First-principles data

Formula  Symmetry  Method  Remark  Result
KCO2N5  P2_1/c  r2SCAN meta-GGA  -  electron effective mass 17.00 m_e
V4AuGa  Cmmm  r2SCAN meta-GGA  -  4p orbital population per Ga atom (occupied states) 2.7; gallium 4p band centre (filled states only, Fermi level at zero) -3.01 eV
Rb2Cr2UTe6  C2/m  r²SCAN+rVV10  -  DOS effective mass md* of the conduction band 1.6 m_e; conduction-band effective DOS at 300 K 5e+19 cm⁻³; gap to the next-higher conduction band in the same spin channel 0.46 eV; separation between the spin-up and spin-down conduction band minima 1.20 eV; hole effective mass 1.3 m_e; effective hole mass for density of states calculations 2.0 m_e
K2AtBr  R-3m  r²SCAN+rVV10  -  effective mass of electrons in the (001) plane 0.33 m_e; electron effective mass along [001] 0.32 m_e
C6H6CdN10O2S  P-1  r²SCAN+rVV10  -  rigidity modulus 6.4 GPa; Young's modulus of elasticity 16.9 GPa; Poisson ratio (ν) 0.33; ρ_calc 2.12 g cm⁻³; bulk modulus 15.4 GPa; universal elastic anisotropy (AU) 1.7
Ni3Pt  C2/m  r2SCAN meta-GGA  metallic, and in good metals electrons carry most of the heat  Pugh's ratio B/G 2.13; longitudinal sound velocity vL 5.16 km/s; speed of sound (transverse waves) 2.77 km/s; average sound velocity 3.10 km/s; Debye temperature 403 K; κ_min 1.1 W/mK
Ni12Ge3Sb  P4/mmm  r2SCAN meta-GGA  -  D(EF) 0.33 per eV per atom
Ta3Mo2Fe  P4/mmm  r2SCAN meta-GGA  -  rigidity modulus 82.6 GPa; Young's modulus of elasticity 221 GPa; Poisson ratio (ν) 0.34; ρ_calc 13.7 g cm⁻³; bulk modulus 225 GPa; universal elastic anisotropy (AU) 0.45
Hf4Cr4Si7  I4/mmm  r2SCAN meta-GGA  -  DOS at EF with SOC 0.48 per eV per atom; atomisation energy per atom including spin-orbit effects 5.26 eV per atom
Ir2ZnIn  Fm-3m  r2SCAN meta-GGA  -  reflectivity at 450 nm 47 %; reflectivity at 550 nm 50 %; reflectivity at 633 nm 48 %; reflectivity at 650 nm 48 %
Fe3B7O14  Cc  HSE06 hybrid DFT  -  calculated band-gap energy 1.61 eV
Ti2Nb3Mo4  P-3m1  r2SCAN meta-GGA  -  bare intraband plasma frequency ħω_p 4.94 eV; minimum Drude plasma frequency over polarization directions 4.86 eV; energy of the lowest plasmon mode 10.95 eV; localized surface plasmon resonance quality factor −ε1/ε2 at 633 nm 0.11; solar absorptance of an opaque sample 33 %; visible light transmittance of a 10 nm film 17 %
MnAu2Zn6  C2/m  r2SCAN meta-GGA  -  3d orbital population per Mn atom (occupied states) 5.7; manganese 3d band centre (filled states only, Fermi level at zero) -3.36 eV; 5d orbital population per Au atom (occupied states) 9.7; gold 5d band centre (filled states only, Fermi level at zero) -5.43 eV; 3d orbital population per Zn atom (occupied states) 10; zinc 3d band centre (filled states only, Fermi level at zero) -7.91 eV
BaSr2SnS4  Imma  r²SCAN+rVV10  -  occupied S 3p band center relative to the valence band maximum -1.78 eV
Cu3MgV4O14  P1  r²SCAN+U  -  TC 8.5 K; MFA critical temperature Tc 19 K; θCW -17 K; spin wave (SW) bandwidth WSW 13 meV; spin stiffness D 44 meV Å²; exchange stiffness coefficient 0.06 pJ/m
Fr3(SO4)2  C2/m  HSE06 hybrid DFT  -  calculated band-gap energy 0.57 eV